Q: What does GGA-PBEsol give for an ultrathin sheet of WNbS4?
A: The work function is 6.03 eV.

Task: estimate the GGA-PBE result for a sheet of NbSn2SSe5 (-2% biaxial strain in its plane) (remark: doubtful).
Answer: work function 5.25 eV